Simulation summary

Pt5Si in P-62m by HSE06 (remark: doubtful: it includes the strain energy of another functional's geometry) => formation energy -0.21 eV per atom
Ga2CoHf in Cmcm by LDA (remark: doubtful: it includes the strain energy of another functional's geometry) => formation energy -0.58 eV per atom
InCdAsTe in R3m by r²SCAN => formation energy -0.44 eV per atom
AlAg2BaSe4 in I222 by PET-OMat-S (machine-learned potential) => formation energy -0.86 eV per atom
Al4Fe in I4/m by HSE06 => formation energy 0.13 eV per atom
Cs3Rb3Bi2 in P3m1 by PET-OMAD-S (machine-learned potential) => formation energy -0.37 eV per atom
Al2Au2Cd2Sr in R-3m by PET-OMat-S (machine-learned potential) => formation energy -0.40 eV per atom
TaTiScO6 in P-31c by LDA (remark: doubtful: it includes the strain energy of another functional's geometry) => formation energy -3.48 eV per atom